Simulation summary

bond-order (force field) run on Cd4SeTe3 in P3m1, biaxial ε∥ = +1%, (0001) plane finished: strain energy Es = 1.505 meV per atom, ⟨σ∥⟩ (tension positive) = 0.733 GPa